{"compound": "Na₂Al₂S₃Te", "space_group": "C2", "method": "r2SCAN", "static permittivity": 7.6}
{"compound": "MgHgZnSe₃", "space_group": "P3m1", "system": "-1% biaxial strain in the (11-20) plane", "method": "HSE06", "lowest optical phonon at the zone centre (negative if imaginary) [cm⁻¹]": 30.53}
{"compound": "AgGaSnSe4", "space_group": "I-4", "method": "r2SCAN", "remark": "without LO-TO splitting", "top optical phonon [cm-1]": 245}
{"compound": "KBa₂SbO₅", "space_group": "Immm", "method": "PBEsol", "mean electron mass [m_e]": 0.47}